Computed values

Task: estimate the DFT (r2SCAN) result for Ta (space group Im-3m) (in tension along [111], other stresses relaxed) (remark: the structure may change to another form before the highest stress).
Answer: transverse strain along [1-10] at 9.4% tensile strain -3.1 %, transverse strain along [1-10] at 10% tensile strain -3.4 %, transverse strain along [1-10] at 12.5% tensile strain -4.1 %, transverse strain along [1-10] at 15% tensile strain -4.7 %, transverse strain along [1-10] at 17.5% tensile strain -5.3 % and transverse strain along [1-10] at 20% tensile strain -5.7 %

Task: estimate the r2SCAN+rVV10 result for 4H-LaErO$_{3}$ (P1, fully optimized at zero pressure) (remark: not checked against measurements; the 4H hexagonal cell is probably only metastable; the 4H hexagonal cell is partly reconstructed; the 4H hexagonal cell's phonons weren't tested).
Answer: ⟨La–X⟩ bond length 2.442 Å, effective co-ordination number of lanthanum 6, ⟨Er–X⟩ bond length 2.239 Å and effective co-ordination number of erbium 5.6

Task: estimate the r2SCAN+rVV10 result for wurtzite AlN with Mg on 8.33% of the cation sites and Zr on 8.33% of the cation sites ((0001) film at +3% biaxial strain, one quasi-random Al40Mg4Zr4N48 cell).
Answer: ECN(N) 3.9 and mean interatomic distance from N to its bonded neighbors 1.941 Å

Q: What does DLPNO-CCSD(T)/CBS//B3LYP-D4 plus ωB97M-V/SMD solvation with no outer waters give for the aqueous equilibrium [Sn(H2O)6]⁴⁺ + F⁻ ⇌ [SnF(H2O)5]³⁺ + H2O (remark: the same calculation in ωB97M-V/SMD missed its lab check; the method's mean absolute error on like measurements is 9.5 log units)?
A: The log stability constant (log₁₀ K) at 25 °C is 34.9.

Task: estimate the r2SCAN+rVV10 result for Co_4 on TiN(111) whose next N layer is fully replaced by F (lowest in energy among the heaped or upright isomers) (remark: an idealized termination).
Answer: minimum Co-Co interatomic distance in the cluster 2.23 Å, d$_{min}$(F_surf) 2.05 Å, cluster charge by Bader (QTAIM) partitioning 0.53 e, Σm_Hirshfeld over the cluster atoms (spin only) 9.4 μB and E$_{adh}$, frozen free-cluster reference (positive = bound) 0.98 eV

Task: estimate the DFT (r2SCAN) result for a magnesium atom occupying a gallium lattice site in wurtzite GaN (net charge -1 e) (remark: such values missed their lab check).
Answer: initial-state N 1s core-level shift (CLS) in binding energy vs. pristine bulk, mean over 4 atoms 2.0 Å from the defect centre -1.14 eV

Q: What does B2GP-PLYP-D3(BJ)//ωB97X-D3(BJ) give for the F-loss channel forming YCl$_{2}$⁻ in DEA to gaseous YFCl$_{2}$ (remark: not checked against measurements)?
A: The 0 K thermochemical limit for the reaction is 5.18 eV.

Q: What does ωB97X-D3(BJ) give for the reactant complex (RC) of the protolysis NbI$_{5}$(g) + HCOOH(g) → Nb(HCOO)I$_{4}$(g) + HI(g) (spin multiplicity 1)?
A: The S − ΣS(free reactants) at 298 K, 1 bar is -161.3 J/(mol K) and the Hirshfeld group charge Q of the atoms originating from the first reactant is -0.13 e.

Q: What does PBE0-D3(BJ)/SMD//B3LYP-D4 with 12 explicit outer waters give for the aqueous equilibrium [Hg(H2O)6]²⁺ + C2H3O2⁻ ⇌ [Hg(C2H3O2)(H2O)3]⁺ + 3 H2O (ligand, in any protonation state: acetate) (remark: the same calculation in ωB97M-V/SMD missed its lab check; the method's mean absolute error on like measurements is 2.2 log units; a structure keeps a stray imaginary mode)?
A: The log stability constant (log₁₀ K) at 25 °C is 4.2.

Q: What does PBEsol + Landauer transport give for the Σ3 [1-10] (55-1)/(117) asymmetric tilt boundary in fcc gold (remark: the same calculation in r2SCAN missed its lab check)?
A: The Sharvin-corrected specific resistance is 0.177 fΩ m², the average probability that an electron coming from the (55-1) grain is reflected is 14.5 %, the average probability that an electron coming from the (117) grain is reflected is 12.5 % and the Landauer conductance divided by cross-sectional area is 0.7656 ×10¹⁵ S/m².

Q: What does DFT-PBEsol give for randomly placed Cu vacancies in CuAl2 (space group I4/mcm) (11.9 per 100 lattice sites, or 36% of the Cu sites) (remark: a cell changed shape, which a film might not allow)?
A: The typical Cu–Cu NN distance is 2.48 Å, the typical nearest-neighbor distance from Cu to Al is 2.45 Å and the typical Al–Al NN distance is 2.73 Å.

Task: estimate the transition-state theory on rev-vdW-DF2//r2SCAN+rVV10 result for the etch step *WCl5 + *Cl → WCl6(g) (the W is an adatom, and takes Cl from the terrace) on W(110) + 5.3 Cl nm⁻² (terrace) (surface unit cell of 1.13 nm²) (remark: not checked against measurements; a higher saddle may lie on the way; the products lie above the transition state).
Answer: log10 k$_{forward}$ (s⁻¹) from the initial state, 25 °C -33.7, log10 k$_{forward}$ (s⁻¹) from the initial state, 250 °C -13.5 and log10 k$_{forward}$ (s⁻¹) from the initial state, 600 °C -2.8